Computed values

CdInAsS (R3m), Zn_Cd, on 1 of 7 sublattice sites
functional: DFT (LDA)
remark: doubtful: it includes the strain energy of another functional's geometry
ΔE_sub: -0.11 eV